Calculated properties

## diamond cubic Si, defect pair of an interstitial F atom and a substitutional Zn impurity, charge +1, spin 1, about Cs symmetry, nucleus: Si with 3 Si at 2.32 to 2.34 Å and 1 Zn at 2.42 Å, 4.2 Å from the atom with the most spin, mean of 2 alike
DD-PBE0 on HSE06 geometries results
remark: the ground state is unsure; not fully relaxed; sensitive to the k-mesh
spin-up minus spin-down electron count in the atom's Voronoi cell: 0.196 electrons